Calculated properties

Compound & System & Theory & Remark & Activation energy [eV] & Reverse activation barrier measured from the adsorbed final state [eV] \\
\hline
a-SiO$_2$ with 4.1 OH/nm² & reaction O-H* + O-Si(OEt)3* → (O)2Si(OEt)2* + EtOH (later ligand exchange; following O-H* + Si(OEt)4 → O-Si(OEt)3* + EtOH; the grafted Si is bonded to one O of the surface), 1.45 nm² cell & ωB97M-V//r2SCAN+rVV10 & r2SCAN+rVV10 missed its lab check on barriers; one patch of a glass that a learned potential made & 1.38 & 0.88 \\